Simulation summary

| Crystal | Space group | System | Functional | Remark | Result |
|---|---|---|---|---|---|
| amorphous 2:1:1 indium-gallium-zinc oxide | - | Zn atom (bonded to 4 O; 3.53 Å from the defect) at interstitial H (charge -1; as a hydroxyl; nearest metals Zn at 2.4 Å, Zn at 2.5 Å, In at 2.6 Å, In at 2.8 Å and In at 3.0 Å) | LAK on r²SCAN geometries | such values missed their lab check; a learned potential made the glass; metals trap two of the electrons, and in HSE06 such forms are almost never as stable as charge +1 | nuclear quadrupole coupling constant C_Q of ⁶⁷Zn -13.7 MHz |
| gaseous Ru(N2)⁻ | - | doublet, anion of: (dinitrogen)ruthenium | r²SCAN-D4//ωB97X-D3(BJ) | - | electronic energy of the quartet relative to the doublet 0.29 eV |
| reaction Ni(CH2CHCH2)Cp(g) + 15/4 Al(CH3)3(g) → NiAl(s) + 11/4 Al(CH3)2Cp(g) + 27/4 H2(g) | - | - | RPBE//rev-vdW-DF2 | this method missed its lab check, putting depositions too far uphill | electronic energy of reaction 1.68 eV; reaction Gibbs energy at 200 °C with all gaseous species at partial pressures of 1 bar -1.17 eV; reaction Gibbs energy at 300 °C with all gaseous species at partial pressures of 1 bar -1.56 eV; reaction Gibbs energy at 400 °C with all gaseous species at partial pressures of 1 bar -1.97 eV |
| gaseous tetrakis(trifluorophosphine)nickel (Ni(PF3)4) | - | Ni atom (bonded to 4 P), isolated, in vacuum | r²SCAN+rVV10 | - | interatomic distance between bonded Ni and P atoms 2.07 Å |
| Mo(110), with half a layer of O in threefold hollows (2×1) | - | surface Mo atom (bonded to O and 10 Mo, and to Cl of the adsorbate; 1.1 Å below the adsorbate-free surface's top heavy atom; one of 2 alike) beside intact adsorbed TaCl5, coverage 0.89 per nm² | PBEsol ΔSCF on r²SCAN+rVV10 geometries | its lab check passed, but had no case like this; at best metastable, as a reacted form is lower | Mo 3d5/2 core-level binding energy relative to E_F (calibrated against one experimental peak) 228.09 eV; binding energy offset of the molybdenum 3d5/2 photoemission peak from the substrate's own peak 0.19 eV |
| an extra La atom in hydrogenated amorphous silicon carbide (SiC:H) with 42% H | - | mean over cells' lowest sites | DD-PBE0 on r²SCAN geometries | not checked against measurements; the glass is a bond-switching model; charge or spin leaves the guest in some cells | trap level E_t − E_v (+/0) 2.80 eV |
| cubic diamond (carbon) | - | substitutional chlorine impurity, charge +2, spin 1/2, about C3v symmetry, nucleus: Cl with 4 C at 1.73 to 2.05 Å, part of the defect, 2.05 Å from the atom with the most spin | PBEsol on HSE06 geometries | - | ³⁵Cl quadrupole coupling constant 55.5 MHz; spin-up minus spin-down electron count in the atom's Voronoi cell 0.196 electrons |
| one W atom filling a single Si vacancy 4.4 Å beneath the Co/Si-terminated (100) facet of CoSi | - | - | r²SCAN+rVV10 on rescaled rev-vdW-DF2 geometries | the same calculation in rev-vdW-DF2 missed its lab check on pure metals; the slab may have a lower magnetic state; the clean slab may be magnetic | substitution energy of W for Si relative to bulk W and bulk Si 2.40 eV |
| HCl adsorbed on the Al/Sc-terminated Al₃Sc(111) surface | - | - | rev-vdW-DF2 | some starts fell apart, so it may be short-lived | ΔZPE of adsorption 0.02 eV; Bader charge on the adsorbate (net) -0.04 e; work function shift on adsorption at 1 adsorbate per 1.16 nm² -0.30 eV; highest harmonic vibrational frequency of the adsorbate 2727 cm⁻¹ |
| hydrogen interstitial in low-density a-InGaZnO₄ with a density of 4.75 g cm⁻³ | - | site average, O bonded to 2×In + 1×Zn | DFT-r2SCAN | a learned potential made the glass; not checked against measurements | ΔE relative to the O-site average, q = +1 -0.25 eV |
| hcp Hf | P63/mmc | r2SCAN structure | LAK | - | ballistic conductance per unit area across the (0001) plane 0.546 ×10¹⁵ S/m²; ballistic conductance per unit area across the (101̄0) plane 0.503 ×10¹⁵ S/m²; ballistic conductance per unit area across the (112̄0) plane 0.511 ×10¹⁵ S/m²; ballistic conductance per unit area across the (101̄1) plane 0.511 ×10¹⁵ S/m² |
| SiOCH, modeled as methylated amorphous SiO₂ with 2.8 Si-CH₃ and 1.4 OH per nm² | - | reaction O-H* + Ta(NMe2)5 → O-Ta(NMe2)4* + HNMe2 (Ta(NMe2)5 = pentakis(dimethylamido)tantalum) at a full inhibitor layer of bis(dimethylamino)dimethylsilane (bound by SiMe2(NMe2)2 + H* → SiC4H12N* + C2H7N; 0.7 per nm²), surface cell area 1.45 nm², p = 10 Pa | transition-state theory on optB88-vdW//r²SCAN+rVV10 | not checked against measurements; from a constrained structure, not a true saddle; one patch of a glass that a learned potential made; the slab may have a lower form; with estimated vibrations | log10(r_net / s⁻¹) per site at 150 °C, competing reactions neglected -2.5; log10(r_net / s⁻¹) per site at 250 °C, competing reactions neglected -2.4; log10(r_net / s⁻¹) per site at 350 °C, competing reactions neglected -2.3 |
| amorphous HfO₂ with 6.7 OH/nm² | - | inhibitor layer of phenylphosphonic acid (bound by PhPO3H2 + OH* → PC6H5O3* + H* + H2O), 1.19 nm² surface unit cell | r²SCAN+rVV10 | this method missed its lab check on layers' densities and losses; one patch of a glass that a learned potential made; the first product reacted further | reaction energy per added molecule from 0 to 0.8 per nm² -1.97 eV; reaction energy per added molecule from 0.8 to 1.7 per nm² -1.89 eV; reaction energy per added molecule from 1.7 to 2.5 per nm² -2.17 eV; reaction energy per added molecule from 2.5 to 3.3 per nm² -1.02 eV; reaction energy per added molecule from 3.3 to 4.2 per nm² 0.01 eV |
| InPdLi₂ | F4̄3m, No. 216 | (110) surface orientation, [11̄0] transport direction, no grain boundaries, purely diffuse surface scattering | r²SCAN + a Boltzmann size-effect model | not checked against measurements; its bulk resistivity comes from a calculation that missed its lab check | resistivity of a 5 nm wide square wire at 295 K 26.6 μΩ·cm; resistivity of a 10 nm wide square wire at 295 K 17.2 μΩ·cm; resistivity of a 20 nm wide square wire at 295 K 12.5 μΩ·cm |
| the gas-phase dissociative electron attachment e⁻ + GeH3(SiH3) → GeH2(SiH3) + H⁻ | - | - | ωB97M-V//ωB97X-D3(BJ) | not checked against measurements | thermochemical reaction threshold ΔE(0 K) 2.68 eV |
| Ta(NH)I₄* → Ta(HI)NI₃* on the N-terminated ε-TaN(101̄1) surface | - | - | optB88-vdW//rev-vdW-DF2 | the same calculation in rev-vdW-DF2 missed its lab check; probably too high; only an estimate, as no saddle converged; the top lies below the separated reactants or products | reaction barrier measured from the adsorbed reactant 1.58 eV |
| α-MoSi2 | I4/mmm | In on Si's site | DFT-PBEsol | not checked against measurements | Ω_rel 8.6 Å3; rate of change of formation energy with (001) in-plane biaxial tensile strain -116 meV/%; strain derivative of the defect formation energy under uniaxial tension along [100] -43 meV/% |
| aqueous oxidation of the Si-Si bond of SiH(OH)-SiH2 in the ring SiH(OH)(SiH2)3 (a cluster model of amorphous silicon) by peracetic acid | - | stepwise oxidation mechanism, 3 additional explicit waters, etchant concentration 1 mol/L | LC-ωPBE-D3(BJ)/SMD//B3LYP-D4 | this method missed its lab check | Δ‡G at 25 °C (greatest increase from the reactants or any preceding local minimum) 85.9 kJ mol⁻¹; log10 of the reaction rate per bond in 1/s from the Eyring equation at 25 °C with 1 M etchant -2.3 |
| freestanding (001)-oriented ZrO₂ thin film 6 cation layers thick, cut from the ferroelectric orthorhombic Pca2_1 phase | - | polar axis along c, under +1.5% biaxial strain, clean surfaces labeled by the as-cut polarization | r²SCAN+rVV10 | not checked against measurements; the film left that phase as it relaxed, and what it became depends on the search | mean cation q_Bader (cation layer 1 from the +P face) 2.58 e; mean cation q_Bader (cation layer 2 from the +P face) 2.66 e; mean cation q_Bader (cation layer 3 from the +P face) 2.67 e; mean cation q_Bader (cation layer 4 from the +P face) 2.67 e; mean cation q_Bader (cation layer 5 from the +P face) 2.66 e; mean cation q_Bader (cation layer 6 from the +P face) 2.58 e |
| CH₃CH₂C adsorbed on the N/Ti-terminated TiN(100) surface | - | - | RPBE//rev-vdW-DF2 | the same calculation in rev-vdW-DF2 missed its lab check | formation energy w.r.t. CH₄(g) + H₂(g) 4.53 eV |
| gaseous HfI⁺ | - | singlet, cation of: hafnium monoiodide | ωB97X-D3(BJ) | - | ZPVE 0.016 eV; vibrational constant ω_e 263 cm⁻¹ |
| polar orthorhombic (Pca21) HfO2 with Ba on 3.12% of the cation sites and compensating vacancies on 1.56% of the O sites | - | (111) film at -3% biaxial strain, one quasi-random Hf31BaO63 cell | r²SCAN+rVV10 | - | effective number of nearest neighbors of Ba 6.8; mean bond length of barium atoms 2.562 Å; effective number of nearest neighbors of Hf 6.6; mean bond length of hafnium atoms 2.107 Å; effective number of nearest neighbors of O 3.3; mean bond length of oxygen atoms 2.107 Å |
| a-SiC:H with 42 at.% H (modeled as Si₄₀C₄₄H₆₀) | - | reaction Si-Si + HCl → Si-Cl + H-Si of one molecule with one Si-Si bond, local environment of one typical 2.4 Å bond: 1 H, 1 C and 2 Si around the attacked Si, 3 C and 1 Si around the departing Si, with angles of 89°, 111° and 119° to the bond at the latter | PBE0-D3(BJ) on r²SCAN+rVV10 geometries | the same calculation in r2SCAN+rVV10 missed its lab check on reaction energies; the glass is a bond-switching model | E(product) − E(empty glass) − E(free molecule) 0.45 eV |
| initially bare Cu(100), after adsorbing 15.8 N per nm² | - | reaction NH3(g) → N(surface) + 3/2 H2(g), 1.01 nm² cell | RPBE//r²SCAN+rVV10 | r2SCAN+rVV10 missed its lab check; a rebuilt layer, which a real surface needn't reach | coverage-averaged reaction energy, 0 → this coverage 2.14 eV |